compound & space group & system & method & remark & result \\
\hline
LiTaO3 & R3c & LiNbO3-type structure, in shear on (0001) along [-1100], other stresses relaxed & r2SCAN meta-GGA & - & stiffness of the softest long-wavelength acoustic wave (at 10.5% shear strain) 44.7 GPa; stiffness of the softest long-wavelength acoustic wave (at 14% shear strain) 25.1 GPa \\
ruthenium aluminide & Pm$\bar{3}$m & [110] tensile deformation with full transverse and shear relaxation & r2SCAN meta-GGA & run without spin, though a magnetic state lies lower at the highest stress; past the first instability in r2SCAN & stiffness of the softest long-wavelength acoustic wave (at 17.5% tensile strain) 26.0 GPa; stiffness of the softest long-wavelength acoustic wave (at 20% tensile strain) 16.7 GPa; stiffness of the softest long-wavelength acoustic wave (at 22.5% tensile strain) 8.8 GPa \\
Al & Fm-3m & in shear on (111) along [11-2], other stresses relaxed & r2SCAN meta-GGA & - & stiffness of the softest long-wavelength acoustic wave (at 10.5% shear strain) 15.6 GPa; stiffness of the softest long-wavelength acoustic wave (at 14% shear strain) 9.4 GPa \\
molybdenum & Im$\bar{3}$m & one-dimensional strain normal to (111), laterally clamped & r2SCAN meta-GGA & - & stiffness of the softest long-wavelength acoustic wave (at 12% tensile strain) 51.1 GPa \\
titanium mononitride & Fm$\bar{3}$m & [111] tensile test at a constant confining pressure of 4 GPa, other stresses relaxed, stress and strain measured from the hydrostatically compressed state & r2SCAN meta-GGA & past the first instability in r2SCAN & stiffness of the softest long-wavelength acoustic wave (at 17.5% tensile strain) 37.0 GPa; stiffness of the softest long-wavelength acoustic wave (at 20% tensile strain) 6.9 GPa; stiffness of the softest long-wavelength acoustic wave (at 22.5% tensile strain) -24.3 GPa; stiffness of the softest long-wavelength acoustic wave (at 25% tensile strain) -53.7 GPa; stiffness of the softest long-wavelength acoustic wave (at 37.5% tensile strain) -148.4 GPa \\
nickel monoaluminide & Pm$\bar{3}$m & under equibiaxial tensile strain in the (100) plane, relaxed along the normal & r2SCAN meta-GGA & past the first instability in r2SCAN & stiffness of the softest long-wavelength acoustic wave (at 8% biaxial strain) 4.6 GPa; stiffness of the softest long-wavelength acoustic wave (at 12% biaxial strain) 1.4 GPa; stiffness of the softest long-wavelength acoustic wave (at 20% biaxial strain) 3.0 GPa \\
WSi2 & I4/mmm & C11b structure, in uniaxial strain normal to (110), lateral lattice held & r2SCAN meta-GGA & - & stiffness of the softest long-wavelength acoustic wave (at 6% tensile strain) 134.3 GPa; stiffness of the softest long-wavelength acoustic wave (at 9% tensile strain) 118.0 GPa \\
Ga2O3 & C2/m & β-gallia-type structure, axes b < c < a, β = 104°, in biaxial tension in (001), equal strains in the plane, free along its normal & r2SCAN meta-GGA & past the first instability in r2SCAN & stiffness of the softest long-wavelength acoustic wave (at 6% biaxial strain) -23.8 GPa; stiffness of the softest long-wavelength acoustic wave (at 10% biaxial strain) -1300.4 GPa \\